First-principles data

We ran revPBE on Co2SbAsS2 [No. 4] (biaxially strained by +1.6% in the (001) plane) and found that its calculated E_g is 0.50 eV. We ran DFT (PBE) on L10 NiFe (Cmmm symmetry prior to relaxation) and found that its formation energy is -0.07 eV per atom. When CuGaSTe [No. 24] (-2.4% biaxial strain parallel to (010), zero out-of-plane strain) is calculated with DFT (PBE) (remark: doubtful), the strain-induced change in total energy is 11.56 meV atom⁻¹. When LaCu5 [No. 191] (at the lattice parameters of LaIr5) is calculated with DFT (PBE), the DOS near E_F (about ±0.2 eV) is 0.664 states/eV per atom. We ran r2SCAN meta-GGA on MgSnSiO5 [No. 38] (+2.4% [001] uniaxial strain) (remark: doubtful) and found that its directional harmonic mean hole mass ⟨1/m_h*⟩⁻¹ is 2.840 m_0. We ran MACE-MPA-0 (machine-learned potential) on Al5P3As2 [R3m] (+1% uniaxial strain along [0001]) and found that its volume per atom is 21.8 Å3/atom. We ran r2SCAN meta-GGA on TaNbMo2P4 [Pmm2] and found that its DOS near E_F (about ±0.2 eV) is 0.353 states/eV per atom. When CSiGe [Cm] is calculated with GFN1-xTB (tight binding), the volume per atom is 15.2 Å3/atom. We ran DFT (PBE) on In4AuAlAs5P [No. 8] (at the lattice parameters of In4GaAlAs5P) and found that its DOS near E_F (about ±0.4 eV) is 0.300 states/eV per atom. We ran rigid-ion Morse (force field) on BaSrZrTiO6 [No. 131] and found that its volume per atom is 13.4 Å3/atom. We ran DFT (PBE) on SrScB4C4 [No. 83] (-2% [110] uniaxial strain) and found that its calculated E_g is 0.00 eV. We ran DFT (PBE) on WMo2CrN4 [No. 156] (-1.5% biaxial strain parallel to (0001), zero out-of-plane strain) (remark: doubtful) and found that its average nearest-neighbor distance ⟨d_NN⟩ is 2.106 Å, its shortest Mo–X distance (X in the first shell) is 2.131 Å and its distance from molybdenum to the furthest atom in its first coordination sphere is 2.220 Å.